Calculated properties

trigonal Sc2CuIn3 in P3m1 by PET-OMAD-S (machine-learned potential) => cell volume per atom 20.6 Å³/atom
W2CoAl3 in R-3m, +3% biaxial strain in the (0001) plane by PET-OMAD-S (machine-learned potential) => cell volume per atom 14.1 Å³/atom
rhombohedral Ga4BP5 in R3m, at p = 6 GPa by PET-OMat-S (machine-learned potential) => cell volume per atom 17.8 Å³/atom
XeC2O4F2 in C2/m, at 1.5 GPa by r2SCAN+D3(BJ) => cell volume per atom 15.3 Å³/atom
Mn3Cr5Fe3Si5 in R3m, +3% biaxial strain in the (0001) plane by PBEsol (remark: doubtful) => cell volume per atom 11.5 Å³/atom
monoclinic ordered Si2.5Ge1.5C in Cm, at p = 6 GPa by PBEsol => cell volume per atom 15.7 Å³/atom
monoclinic Ag2CdSiS3Te in Cm by PBEsol => cell volume per atom 23.4 Å³/atom
hexagonal CoPtNi6 in P-6m2 by rMS-RPBEl => cell volume per atom 11.3 Å³/atom